With PBEsol, we obtain for a (101)-oriented Al2Co3Mn surface (P4/mmm) (8.0 Å film) a workfunction of 4.26 eV. Calculations on Si at the As position (3-fold site) in As4Se3 (R-3m) (1 in 28) with HSE06+D3(BJ) (remark: doubtful) yield a cell spin magnetic moment of 0.000 μB and a maximum local spin moment of 0.000 μB. With r2SCAN+rVV10, we obtain for a (001)-oriented pseudo-scheelite CsO4I surface (7.2 Å film) an ionization potential (IP) of 7.70 eV. Calculations on the (110) surface of SrCa3Ge2 (Pmc21) (8.5 Å film) with HSE12s yield a theoretical electronic band gap of 0.33 eV.